Calculations on a Si atom (bonded to 1 F at 1.58 Å and 3 O at 1.60 to 1.61 Å; bonded to the added F; 5.9 Å into the amorphous SiO2 from the interface) at an O dangling bond (backed by one Si) with F in place of the O (charge 0; 5.8 Å into the amorphous SiO2 from the interface) in a stack of SiO$_2$/Si$_{0.75}$Ge$_{0.25}$(110) stack with the Si$_{0.75}$Ge$_{0.25}$ coherently strained to silicon with PBEsol ΔSCF on HSE06 geometries (remark: atoms' shifts narrowly missed their lab check; one small model of the interface; the frozen core made Si's shifts 12% too large in test molecules; includes this model's interface dipole) yield a core-level Si 2p binding-energy shift (relative to the mean line inside the Si0.75Ge0.25 without the defect) of 3.95 eV, an initial-state part of the Si 2p shift (relative to the mean line inside the Si0.75Ge0.25 without the defect) of 1.38 eV and a final-state (screening) part of the Si 2p shift (relative to the mean line inside the Si0.75Ge0.25 without the defect) of 2.57 eV.